DFT results

Formula & Symmetry & Case & Method & Remark & Result \\
\hline
intermetallic Ba$_3$SrAu$_4$Sn$_2$ & C2 & - & SevenNet-l3i5 (machine-learned potential) & - & V/N 31.4 Å³ per atom \\
SnReS4 & Cm & - & rVV10 & - & V/N 21.1 Å³ per atom \\
clausthalite (PbSe) & - & +2.4% biaxial strain in the (110) plane & PET-OMAD-S (machine-learned potential) & - & E$_{strain}$ 7.804 meV per atom; average in-plane normal stress (+ tensile, − compressive) 1.785 GPa \\
BaFeSO & P21/m & - & HSEsol & - & computed band-gap energy 2.69 eV \\
Al$_2$SiS & I$\bar{4}$2d & - & PBEsol & - & Debye temperature from elastic wave velocities 463.5 K \\
Zn5S3SeTe & Imm2 & - & r2SCAN+D3(BJ) & doubtful & m$_h$* (harmonic average over directions) 0.491 m₀ \\
Sb$_2$PS$_2$ & C2/m & - & HSE06+D3(BJ) & - & V/N 21.6 Å³ per atom \\
intermetallic RuRhGa$_2$ & P4/mmm & - & PET-OMAD-S (machine-learned potential) & - & E$_f$ -0.56 eV atom⁻¹ \\